PBEsol predicts that Hf_Ti in ZrTi2N (space group #65) (1 in 18) has a density of states N(E) averaged over approximately EF ± 0.4 eV of 0.598 states/eV per atom. LDA predicts that O_i[0] in CaSb3 (space group #12) (32-atom cell) (remark: doubtful: the cells may differ in a second way, such as a distortion that only some of them made, so their differences needn't come from the stated change) has a density of states N(E) averaged over approximately EF ± 0.4 eV of 0.189 states/eV per atom. r2SCAN predicts that UCo2Ge2 (space group I4/mmm) has a density of states N(E) averaged over approximately EF ± 0.4 eV of 1.155 states/eV per atom, a DOS spin polarization near EF of 40.56 % and a largest on-site spin moment of 2.248 μB. r2SCAN predicts that V_Rh[0] in Sr2Rh2GeSi (space group #99) (24-atom cell) has a density of states N(E) averaged over approximately EF ± 0.4 eV of 0.560 states/eV per atom. HSE06+D3(BJ) gives ZrSn2TiTe8 (space group #12) a density of states N(E) averaged over approximately EF ± 0.4 eV of 0.334 states/eV per atom. PBEsol predicts that Zr3TaPt2Ge4 (space group Cm) has a density of states N(E) averaged over approximately EF ± 0.4 eV of 0.500 states/eV per atom, a G_VRH of 53.21 GPa, an aggregate Young's modulus Y (VRH) of 144.5 GPa, a highest Γ-point phonon frequency of the simulation cell of 271.1 cm⁻¹, a polycrystalline Poisson's ratio ν (Hill average) of 0.358 and a longitudinal sound speed in the polycrystalline material of 4.693 km/s. HSE06 gives ThSi2-type YSi2 (space group #141) a density of states N(E) averaged over approximately EF ± 0.4 eV of 0.320 states/eV per atom. PBEsol gives YPdAl5 (space group #123) a density of states N(E) averaged over approximately EF ± 0.4 eV of 0.315 states/eV per atom. r2SCAN gives ordered Hf2.5Zr0.5Co (space group #8) a density of states N(E) averaged over approximately EF ± 0.4 eV of 1.123 states/eV per atom and a mixing enthalpy with respect to Cmcm Zr3Co and Cmcm Hf3Co of 2.723 meV/atom. optPBE-vdW gives Sn substituting for Cr in AlB2-type CrB2 (space group P6/mmm) (1 in 8) a density of states N(E) averaged over approximately EF ± 0.4 eV of 0.555 states/eV per atom, a DOS spin polarization near EF of 40.26 %, a net μ_spin per cell of 11.93 μB and a largest on-site spin moment of 1.951 μB. r2SCAN+SOC gives V_Tc[0] (6-fold site) in C14 Laves phase ScTc2 (space group #194) (36-atom cell) a density of states N(E) averaged over approximately EF ± 0.4 eV of 0.884 states/eV per atom. rVV10 predicts that Mo_Ta in TaRuPt2 (space group #123) (1 in 8) has a density of states N(E) averaged over approximately EF ± 0.4 eV of 0.594 states/eV per atom. rMS-RPBEl gives TaAl (space group I41/amd) a density of states N(E) averaged over approximately EF ± 0.4 eV of 0.585 states/eV per atom. LDA gives MnCo3PtNi3 (space group Pmm2) a density of states N(E) averaged over approximately EF ± 0.4 eV of 1.518 states/eV per atom, a DOS spin polarization near EF of -16.18 % and a largest on-site spin moment of 2.504 μB. r2SCAN predicts that Mo substituting for Sc (next to 3 Si and 3 Te) in Sc8Si3Te4Se (space group R-3m) (1 in 16) has a density of states N(E) averaged over approximately EF ± 0.4 eV of 0.387 states/eV per atom. OFR2 predicts that Pd_Al[0] in Y3PdNiCuAl3 (space group #143) (27-atom cell) has a density of states N(E) averaged over approximately EF ± 0.4 eV of 0.682 states/eV per atom. PBEsol predicts that Pd6InSb (space group P-6m2) has a density of states N(E) averaged over approximately EF ± 0.4 eV of 0.441 states/eV per atom. PBEsol gives Ag_Sc[0] in Sc2AgAl2 (space group #127) (30-atom cell) a density of states N(E) averaged over approximately EF ± 0.4 eV of 0.688 states/eV per atom. PBEsol predicts that Ag_In[0] in Ag9In2Ga (space group #123) (24-atom cell) has a density of states N(E) averaged over approximately EF ± 0.4 eV of 0.307 states/eV per atom. PBEsol gives ScCo4Au (space group #216) a density of states N(E) averaged over approximately EF ± 0.4 eV of 1.235 states/eV per atom, a DOS spin polarization near EF of -71.43 % and a largest on-site spin moment of 1.472 μB. HSEsol predicts that Ba2Pt3AuGa4 (space group #115) has a density of states N(E) averaged over approximately EF ± 0.4 eV of 0.465 states/eV per atom. r2SCAN-L predicts that Zr_Ti in Ti6Rh7Al16 (space group #225) (1 in 6) has a density of states N(E) averaged over approximately EF ± 0.4 eV of 0.555 states/eV per atom. HSE06 predicts that Ni substituting for Pt in Y2Pt2Sn (space group P4/mbm) (1 in 12) has a density of states N(E) averaged over approximately EF ± 0.4 eV of 0.378 states/eV per atom. r2SCAN gives Ca5GaGe2 (space group #140) (remark: doubtful: the average over energy may be far from the value at the Fermi level itself, and can even change the other way) a density of states N(E) averaged over approximately EF ± 0.4 eV of 0.597 states/eV per atom. r2SCAN+rVV10 gives V_Mo[0] (site 3 of 3) in Mo3SnS6Se2 (space group #156) (36-atom cell) a density of states N(E) averaged over approximately EF ± 0.4 eV of 0.228 states/eV per atom. mTASK predicts that Ca4RhAu3 (space group #166) has a density of states N(E) averaged over approximately EF ± 0.4 eV of 0.433 states/eV per atom. optB88-vdW gives Ta2W4CN5 (space group #156) a density of states N(E) averaged over approximately EF ± 0.4 eV of 0.344 states/eV per atom. r2SCAN+SOC predicts that Rh3Pt5 (space group #139) has a density of states N(E) averaged over approximately EF ± 0.4 eV of 1.457 states/eV per atom. PBEsol gives a neutral O interstitial in Ag6Cu5Al (space group Amm2) (36-atom cell) a density of states N(E) averaged over approximately EF ± 0.4 eV of 0.289 states/eV per atom. r2SCAN+D3(BJ)-ATM gives YZn2Ga2 (space group #129) a density of states N(E) averaged over approximately EF ± 0.4 eV of 0.236 states/eV per atom. TASK predicts that Ag substituting for Mo in TiV2Mo (space group F-43m) (25% Ag) has a density of states N(E) averaged over approximately EF ± 0.4 eV of 1.229 states/eV per atom. r2SCAN predicts that V_Ti[0] in TiNb3C3 (space group #160) (28-atom cell) has a density of states N(E) averaged over approximately EF ± 0.4 eV of 0.463 states/eV per atom.